isolated Mn_ad on Ir(111) (biaxial tension, ε = 3%) | r2SCAN+rVV10 | distance to the nearest Ir atom (at its lowest site) 2.52 Å | height above the clean surface's outermost atom (at its lowest site) 1.87 Å | Bader charge (at its lowest site) 0.81 e | magnitude of its Hirshfeld spin moment (at its lowest site) 4.40 μB | energy in the hcp hollow less that in the fcc hollow -0.115 eV